| Formula | Symmetry | System | Functional | Remark | Result |
|---|---|---|---|---|---|
| amorphous In-Ga oxide (In:Ga = 2:1) | - | O atom (bonded to 4 In; to 3 In without the defect; 3.35 Å from the defect) at an O vacancy (charge +2; the missing O was bonded to 2 In and 1 Ga; nearest metals Ga at 2.0 Å, In at 2.3 Å, In at 2.5 Å, Ga at 2.7 Å and In at 3.0 Å) | DFT-r2SCAN | such values missed their lab check; a learned potential made the glass | ¹⁷O quadrupolar coupling constant C_Q 3.11 MHz; electric field gradient asymmetry parameter 0.47 |
| gaseous Zn(SMe)2 | - | name: bis(methanethiolato)zinc | G0W0@ωB97X-D3(BJ)//ωB97X-D3(BJ) | not checked against measurements | binding energy of occupied level 2, counted from the highest, with levels of like energy grouped 9.8 eV; binding energy of occupied level 3, counted from the highest, with levels of like energy grouped 11.0 eV; binding energy of occupied level 4, counted from the highest, with levels of like energy grouped 12.6 eV; binding energy of occupied level 5, counted from the highest, with levels of like energy grouped 12.8 eV; binding energy of occupied level 6, counted from the highest, with levels of like energy grouped 15.0 eV; binding energy of occupied level 7, counted from the highest, with levels of like energy grouped 15.1 eV |
| SiIN(CH3)2_ads → SiN(CH3)2_ads + I_ads on silicon-terminated Mo5Si3(110) | - | - | harmonic transition-state theory on rev-vdW-DF2 | this method missed its lab check on barriers | decadic logarithm of the forward rate coefficient in s⁻¹ at 200 °C 11.0; decadic logarithm of the forward rate coefficient in s⁻¹ at 300 °C 11.3; decadic logarithm of the forward rate coefficient in s⁻¹ at 400 °C 11.6; 300 °C reverse rate constant per site at unit coverages, log10(k/s⁻¹) 4.1 |
| alpha-quartz SiO2 | - | Re_Si, charge 0, spin 1/2, about C2 symmetry, nucleus: O with 2 Si at 1.61 Å, 4.25 Å from the atom with the most spin, mean of 2 alike | PBEsol on HSE06 geometries | - | Fermi contact hyperfine coupling a_iso of ¹⁷O -0.91 MHz; axial component of the ¹⁷O hyperfine tensor, (A∥ − A_iso)/2 -0.25 MHz; eQV_zz/h at the ¹⁷O nucleus -5.22 MHz; local spin population from Voronoi analysis 0.001 electrons |
| m-HfO2 | - | Ni_i, spin state with total moment 1 μB for defect charge +3 and 0 μB for defect charge +2 | DFT-HSE06 | such values missed their lab check | Franck–Condon relaxation energy in charge state +3 after a vertical transition from charge state +2 0.82 eV; HR factor, q = +3, starting at the q = +2 geometry 23; effective harmonic phonon energy of the q = +3 potential energy curve in the +3/+2 configuration coordinate diagram 27 meV; Franck–Condon relaxation energy in charge state +2 after a vertical transition from charge state +3 0.98 eV; HR factor, q = +2, starting at the q = +3 geometry 25; effective harmonic phonon energy of the q = +2 potential energy curve in the +3/+2 configuration coordinate diagram 32 meV |
| Ga migration in bulk fcc Ir | - | - | DFT-r2SCAN | this method missed its lab check | energy of substitutional Ga relative to the lowest-energy Ga configuration there 0.00 eV; energy of the Ga_Ir–V_Ir pair relative to the most stable Ga state there 1.55 eV |
| amorphous ternary oxide containing gallium and zinc in a mole ratio of 5 to 1 | - | O atom (neighbours Ga at 1.83 Å (which has 4 O), Ga at 1.90 Å (3 O), Zn at 1.99 Å (4 O); 3.01 Å from the defect) at an O vacancy (charge 0; the missing O was bonded to 2 Ga and 1 Zn; nearest metals Ga at 1.6 Å, Ga at 1.8 Å, Zn at 2.5 Å, Ga at 3.0 Å and Ga at 3.3 Å), broadening width 1 eV, energies corrected to reproduce the experimental peak in ZnO | LAK with a full core hole on r²SCAN geometries | not checked against measurements; a learned potential made the glass | peak absorption cross section at the oxygen K edge (1st peak out of 3) 1.11 Mb; maximum cross-section σ_max of O K-edge absorption peak 2 of 3 0.60 Mb; absolute height of the 3rd of 3 oxygen K-edge absorption peaks 0.54 Mb |
| vacuum-separated ZrO2 (001) slab containing 6 cation planes and constructed from the non-centrosymmetric orthorhombic structure (space group Pca2_1) | - | P ∥ c, 1×2 lateral cell, 2 OH⁻ on the positive end and 2 H⁺ on the negative end, 1 Zr replaced by Al and 1 O replaced by F per 53 Å² cell, dopants in cation layer 1 counted from the negative face | LDA on r²SCAN+rVV10 geometries | not checked against measurements | energy of solution per Al ion, corundum and HF taken up, monoclinic ZrO2 and H2O given off -1.372 eV per Al |
| planar-constrained hexagonal h-GaN with 4.17% of the cations replaced by Be and 4.17% by Ti | - | no applied stress, one SQS realization with cell contents Ga44Be2Ti2N48 | HSE06 on r²SCAN+rVV10 geometries | not checked against measurements | ΔE vs. wurtzite (B4) 435.7 meV per formula unit |
| hydroxylated m-ZrO2(-111) slab with 4.5 bridge-bonded OH per nm² of surface | - | surface Zr atom (bonded to 6 O, and to N of the adsorbate; 1.6 Å below the adsorbate-free surface's top heavy atom) beside intact adsorbed SiH2(NHtBu)2, adsorbate coverage of 0.75 per nm² | HSE06 ΔSCF on r²SCAN+rVV10 geometries | its lab check passed, but had no case like this; its calibration, in a metal, may not carry over; a bond of the surface opens; less sure for a transition metal in a compound | Zr 3d5/2 binding energy (referenced to the vacuum level of the adsorbate-free surface, calibrated to one measured line) 185.94 eV |
| hydrogen interstitial (H_i) in the vicinity of the monolayer MoS2/a-Al2O3 interface | - | 0.1 Å into monolayer MoS2 from interface 2, bonded to 1 O in charge state +1 and to 1 Al in charge state -1 | HSE06+D3(BJ) | one site in one model; one charge is only metastable; includes a wider rearrangement of the stack; its depth differs with its charge; this method missed its lab check; includes rebonding | configuration-coordinate difference ΔQ between the +1 and -1 charge states 18.6 amu^½ Å |
| NbB2 | P6/mmm | F bound to the Nb vacancy, F coordination: 1 B, host B off-site | DFT-r2SCAN | the real crystal is probably full of vacancies, unlike this ideal one | nearest F–B separation 1.37 Å; d(F–V_Nb) with the vacancy at the nearest ideal Nb site 0.04 Å; shortest F–V_B distance 2.4 Å |